First-principles data

PBEsol predicts that K$_2$Ba$_2$Fe$_3$Ru$_5$As$_4$P$_4$ [No. 35] has a mean atomic volume of 19.4 A^3/atom.

r²SCAN predicts that Mg$_2$Ga$_2$O$_5$ [No. 2] has a mean atomic volume of 10.1 A^3/atom.

r²SCAN predicts that CsNiO2 [I-42d] has a mean atomic volume of 17.5 A^3/atom.

r²SCAN predicts that La$_4$O$_5$ [No. 87] has a mean atomic volume of 18.4 A^3/atom.